Computed values

DFT-PBEsol run on L12 PtCu₃ finished: density of states within about 0.2 eV of the Fermi energy = 0.488 states/eV per atom, average v_F = 5.543 10⁵ m/s
DFT (LDA) run on Zr4HfRu (P4/mmm) finished: density of states within about 0.2 eV of the Fermi energy = 1.007 states/eV per atom